Simulation summary

Q: What does PBEsol give for cubic TaN (remark: doubtful)?
A: The DOS within ~0.2 eV of E$_{F}$ is 0.369 states/eV per atom.

Q: What does r2SCAN give for PtNiGeSi [P2$_{1}$/m] (+2.25% shear deformation between [001] and [010])?
A: The DOS within ~0.2 eV of E$_{F}$ is 0.351 states/eV per atom.

Q: What does WC give for PtPdSn$_{8}$ [C222]?
A: The DOS within ~0.2 eV of E$_{F}$ is 0.347 states/eV per atom.

Q: What does LDA give for NiZnInBi [P3m1] (biaxially strained by +0.5% in the (0001) plane)?
A: The DOS within ~0.2 eV of E$_{F}$ is 0.382 states/eV per atom, the mean carrier speed at the Fermi energy is 8.228 10⁵ m/s, the strain energy per atom is 0.431 meV atom⁻¹ and the mean in-plane stress σ$_{∥}$ (positive = tensile) is 0.754 GPa.

Task: estimate the LDA result for Au$_{2}$CuIn [P3m1].
Answer: DOS within ~0.2 eV of E$_{F}$ 0.277 states/eV per atom and mean carrier speed at the Fermi energy 8.710 10⁵ m/s

Task: estimate the r2SCAN result for HfTa2C2Si [P-3m1] (at 2.5 GPa).
Answer: DOS within ~0.2 eV of E$_{F}$ 0.552 states/eV per atom

Task: estimate the r2SCAN result for Nb6PtAu [Pm-3] (-1.6% biaxial strain in the (001) plane).
Answer: DOS within ~0.2 eV of E$_{F}$ 1.133 states/eV per atom, strain energy per atom 13.46 meV atom⁻¹ and mean in-plane stress σ$_{∥}$ (positive = tensile) -7.585 GPa

Q: What does WC give for FeIrNi$_{2}$ [Fm$\bar{3}$m] (remark: doubtful)?
A: The DOS within ~0.2 eV of E$_{F}$ is 1.455 states/eV per atom and the mean carrier speed at the Fermi energy is 2.955 10⁵ m/s.

Q: What does PBEsol give for LiLaZn$_{4}$Ge$_{4}$ [P4mm] (under uniaxial strain of -1.5% in the [110] direction)?
A: The DOS within ~0.2 eV of E$_{F}$ is 0.187 states/eV per atom, the strain energy per atom is 0.496 meV atom⁻¹ and the axial stress under uniaxial loading (tensile positive) is -0.925 GPa.

Task: estimate the r2SCAN result for Pb$_{2}$BiNbO$_{6}$ [P4/mmm] (P = 4 GPa).
Answer: DOS within ~0.2 eV of E$_{F}$ 0.199 states/eV per atom

Task: estimate the RPBE result for WPI [P-6m2].
Answer: DOS within ~0.2 eV of E$_{F}$ 0.534 states/eV per atom

Task: estimate the PBE result for MoTaW$_{2}$ [Cmm2] (constrained to the TiTaW$_{2}$ lattice).
Answer: DOS within ~0.2 eV of E$_{F}$ 0.406 states/eV per atom and mean carrier speed at the Fermi energy 6.979 10⁵ m/s

Task: estimate the PBEsol result for TiNbSi4 [F222] (+1.6% uniaxial strain along [100], other dimensions held).
Answer: DOS within ~0.2 eV of E$_{F}$ 0.252 states/eV per atom, strain energy per atom 3.874 meV atom⁻¹ and axial stress under uniaxial loading (tensile positive) 5.733 GPa

Q: What does PBEsol+D3 give for InGa$_{2}$Bi$_{3}$ [P3m1] (biaxially strained by +1.6% in the (0001) plane)?
A: The DOS within ~0.2 eV of E$_{F}$ is 0.116 states/eV per atom.

Q: What does PBEsol give for Pd$_{6}$Ge$_{2}$Si [P$\bar{6}$] (biaxially strained by +0.5% in the (0001) plane)?
A: The DOS within ~0.2 eV of E$_{F}$ is 0.210 states/eV per atom.

Task: estimate the PBE+D3(BJ) result for Au$_{5}$HI$_{4}$ [I4/mmm] (constrained to the Au$_{5}$HBr$_{4}$ lattice).
Answer: DOS within ~0.2 eV of E$_{F}$ 0.097 states/eV per atom

Q: What does WC give for ZrVCN [P4/mmm] (remark: doubtful)?
A: The DOS within ~0.2 eV of E$_{F}$ is 0.598 states/eV per atom and the mean carrier speed at the Fermi energy is 4.235 10⁵ m/s.

Q: What does rev-vdW-DF2 give for a sheet of NbSnSe2Te2?
A: The DOS within ~0.2 eV of E$_{F}$ is 0.476 states/eV per atom.

Task: estimate the r2SCAN result for Mn$_{2}$SSe [P$\bar{6}$m2] (P = 20 GPa) (remark: doubtful: the result may owe much to the strain of another method's geometry).
Answer: DOS within ~0.2 eV of E$_{F}$ 0.096 states/eV per atom and maximum spin magnetic moment on a single atom 2.963 μB

Q: What does AM05 give for W3Mo [P2/m] (-2.4% biaxial strain in the (100) plane, other dimensions held)?
A: The DOS within ~0.2 eV of E$_{F}$ is 0.478 states/eV per atom and the mean carrier speed at the Fermi energy is 7.684 10⁵ m/s.

Task: estimate the PBE+D3(BJ) result for SbVAs2Br2 [P-6m2].
Answer: DOS within ~0.2 eV of E$_{F}$ 0.441 states/eV per atom, DOS spin polarization near E$_{F}$ 24.75 % and maximum spin magnetic moment on a single atom 0.807 μB

Q: What does PW91 give for an atomically thin sheet of VSnS$_{2}$Se$_{2}$?
A: The DOS within ~0.2 eV of E$_{F}$ is 0.517 states/eV per atom, the DOS spin polarization near E$_{F}$ is 64.95 % and the maximum spin magnetic moment on a single atom is 1.200 μB.

Q: What does AM05 give for Ga$_{3}$Al [I4/mmm]?
A: The DOS within ~0.2 eV of E$_{F}$ is 0.403 states/eV per atom and the mean carrier speed at the Fermi energy is 14.49 10⁵ m/s.

Task: estimate the PBE result for HfZr$_{2}$Ti$_{2}$N$_{5}$ [C2/m] (biaxially strained by +1% in the (001) plane).
Answer: DOS within ~0.2 eV of E$_{F}$ 0.410 states/eV per atom, strain energy per atom 3.428 meV atom⁻¹ and mean in-plane stress σ$_{∥}$ (positive = tensile) 5.002 GPa

Q: What does PBE give for FePt [Pm$\bar{3}$m] (remark: not the ground state)?
A: The DOS within ~0.2 eV of E$_{F}$ is 1.340 states/eV per atom, the DOS spin polarization near E$_{F}$ is -81.30 % and the maximum spin magnetic moment on a single atom is 3.021 μB.
As measured, FePt (CuAuI type, P4/mmm) has an ordered moment of 2.8 μB (for Fe, 300 K, ordered, moment parallel to c, neutron diffraction).

Task: estimate the PBE+D2 result for ZrSi [P6$_{3}$/mmc] (remark: doubtful).
Answer: DOS within ~0.2 eV of E$_{F}$ 0.195 states/eV per atom

Task: estimate the PBEsol result for AlCu [P4/nmm].
Answer: DOS within ~0.2 eV of E$_{F}$ 0.240 states/eV per atom and mean carrier speed at the Fermi energy 8.831 10⁵ m/s

Q: What does PBEsol give for Ge$_{3}$Si$_{2}$C [Imm2] (P = 10 GPa)?
A: The DOS within ~0.2 eV of E$_{F}$ is 0.106 states/eV per atom.

Task: estimate the LDA result for InB$_{4}$N$_{5}$ [R3m] (remark: doubtful).
Answer: DOS within ~0.2 eV of E$_{F}$ 0.156 states/eV per atom

Q: What does r2SCAN give for NiAs-type PtSb?
A: The DOS within ~0.2 eV of E$_{F}$ is 0.445 states/eV per atom and the mean carrier speed at the Fermi energy is 7.588 10⁵ m/s.

Task: estimate the PBEsol result for HfTiN$_{2}$ [P4/mmm] (constrained to the HfZrN$_{2}$ lattice).
Answer: DOS within ~0.2 eV of E$_{F}$ 0.457 states/eV per atom, mean carrier speed at the Fermi energy 6.803 10⁵ m/s, G$_{H}$ 137.8 GPa, isotropic Young's modulus in the Voigt–Reuss–Hill (VRH) scheme 330.6 GPa, elastic tensor component C$_{11}$ 373.6 GPa and elastic tensor component C$_{12}$ 101.9 GPa

Task: estimate the PBEsol result for SnCdSeTe [P4/mmm] (constrained to the SnGeSeTe lattice).
Answer: DOS within ~0.2 eV of E$_{F}$ 0.198 states/eV per atom and mean carrier speed at the Fermi energy 7.254 10⁵ m/s